Calculated properties

Crystal	Symmetry	Theory	Result
FeZn5	Cmmm	r²SCAN	nearest neighbours (Fe–Zn) 2.63 Å; nearest neighbours (Zn–Zn) 2.63 Å
V2CuBaO7	Pnma, #62	r²SCAN	nearest neighbours (V–O) 1.61 Å; nearest neighbours (Cu–O) 1.94 Å; nearest neighbours (Ba–O) 2.77 Å
GeNb3Se6	P63/mcm, #193	r²SCAN	nearest neighbours (Nb–Se) 2.61 Å; nearest neighbours (Ge–Se) 2.77 Å
VInK2F6	P-1, #2	r2SCAN+U	nearest neighbours (V–F) 1.93 Å; nearest neighbours (In–F) 2.55 Å; nearest neighbours (K–F) 2.67 Å
AlGaMgTe3Se	P1, #1	r2SCAN+rVV10	nearest neighbours (Al–Se) 2.41 Å; nearest neighbours (Ga–Se) 2.45 Å; nearest neighbours (Mg–Se) 2.59 Å; nearest neighbours (Al–Te) 2.62 Å
Os2AcTl3O9	P-3m1, #164	r²SCAN	nearest neighbours (Os–O) 1.85 Å; nearest neighbours (Ac–O) 2.47 Å; nearest neighbours (Tl–O) 2.84 Å
HgNaRb2F6	I4/m, #87	r²SCAN	nearest neighbours (Hg–F) 2.09 Å; nearest neighbours (Na–F) 2.23 Å; nearest neighbours (Rb–F) 2.95 Å
SnInO2F	P4mm, #99	r2SCAN+rVV10	nearest neighbours (In–F) 2.04 Å; nearest neighbours (In–O) 2.11 Å; nearest neighbours (Sn–O) 2.31 Å